First-principles data

- gamma-nickel orthosilicate: Hartree-Fock calculated band gap 14.90 eV
- K2CsNbO4 (I-4): DFT-HSE06 calculated band gap 4.93 eV
- TiNbC (I41md), on the lattice of TiVC: r2SCAN+SOC calculated band gap 0.00 eV
- Ti4Ag (I4/mmm): DFT-HSE06 calculated band gap 0.00 eV